At the r²SCAN+rVV10 level, WZ GaN(0001) between (0001)-oriented zirconium plates with no voltage across them (8 cation planes thick, hcp Zr strained to fit the film, single domain) (remark: the same calculation in HSE06 missed its lab check; an electrode reconstructed; an interface reacted; in GaN, electron barriers came out too high and hole barriers too low) shows an electron Schottky barrier height with polarization pointing away from the interface of 0.52 eV, an E_C − E_F at the interface that the polarisation points towards of 1.84 eV, a Φ_p (P pointing away from the interface) of 1.76 eV and an E_F − E_V at the interface that the polarisation points towards of 0.45 eV. According to ωB97M-V//ωB97X-D3(BJ), the gas-phase dissociative electron attachment e⁻ + GeMe3(tBu) → GeMe2(tBu) + CH3⁻ (remark: not checked against measurements) has a thermodynamic threshold (T = 0 K) of 3.39 eV. According to a collision-limit estimate on r²SCAN-D4//PBE0-D3(BJ), the gas-phase reaction Sn(vinyl)Cl3 → SnCl3 + vinyl (remark: not checked against measurements) has a common logarithm of an upper bound on the high-pressure-limit rate constant in s⁻¹ at 200 °C of -11.5, a common logarithm of an upper bound on the high-pressure-limit rate constant in s⁻¹ at 300 °C of -6.2 and a common logarithm of an upper bound on the high-pressure-limit rate constant in s⁻¹ at 400 °C of -2.5. According to DFT-PBEsol, a single Pt adatom on bare GaAs(110) (including any reaction with the surface) (remark: the same calculation in r2SCAN+rVV10 missed its lab check; it reacts with the surface, and a lower structure may well be missing; the program warned about an electronic state) has an E_bind vs. free atom (> 0 if bound) of 5.63 eV. According to HSE06-D3(BJ)//r²SCAN+rVV10, the etch step (*O)3Si(OH) + HF(g) + H2O(g) → (*O)2SiF(OH) + *OH + H2O(g) (HF breaking the Si-O back bond, with H2O as the proton's relay) on a-SiO2 with a free-OH surface coverage of 1.4 groups/nm² (initial coordination shell of the reacting Si: 4 O at 1.62, 1.63, 1.65 and 1.66 Å, scissile bond 1.66 Å, supercell area 1.45 nm²) (remark: r2SCAN+rVV10 missed its lab check on barriers; a lower adsorbed state, with the proton already passed, may exist; one patch of a glass that a learned potential made; one site of one small amorphous model; the surface is metastable, as it has a lower form) has a forward barrier from the adsorbed state of 0.64 eV. According to DFT-PBEsol, the antipolar Pbca phase of ZrO2 with 3.12% Sn substitution on the cation sublattice (relaxed lattice parameters and positions (zero stress), one Zr31SnO64 SQS, no configurational averaging) (remark: not checked against measurements) has a total energy difference with respect to the polar Pca2_1 polymorph of -10.5 meV per formula unit. According to DFT-PBEsol, polar orthorhombic HfO2 (space group Pca2_1) with 6.25% of the cations replaced by Sc and 3.12% by W (no applied stress, random alloy modelled by one Hf29Sc2WO64 SQS, single-domain, axis convention: 1 the longest axis, 3 parallel to P on the fluorite-referenced branch) (remark: not checked against measurements) has a C11 of 371 GPa, a C22 of 388 GPa, a C33 of 381 GPa, a C23 of 127 GPa, a C13 of 110 GPa and a C12 of 143 GPa. According to HISS, trivalent Ge center back-bonded to two Ge atoms and one O atom near the Ge(001)/GeO2 interface (0.9 Å into the Ge from interface 1, total charge 0, reaction: Ge-H + H2O → Ge-OH + H2) (remark: one path at one site in one model; an end point may not be fully relaxed; more than one step, with one saddle converged; the products have a lower arrangement; not checked against measurements) has a backward barrier of 0.74 eV.